Calculated properties

We ran r²SCAN ΔSCF on r²SCAN+rVV10 geometries on an O atom (in C9H17N2O3Zr; bonded to C and O; accepting an H bond from O) of the adsorbed product of the step O-Zr(C5H5)(NMe2)2* + O3 → O-Zr(C5H5)(NMe2)(NMeCH2-OOOH)* (earlier: ZrCp(NMe2)3 binds at O-H and loses NMe2 as HNMe2) on (101) face of alpha-cristobalite SiO$_2$ carrying 4.9 hydroxyls per square nanometre as single silanols (coverage 0.61 × 10¹⁴ cm⁻²) (remark: not checked against measurements; the product may have lower forms) and found that its initial-state part of the O 1s shift (relative to O bonded to O in gaseous O3) is -0.66 eV.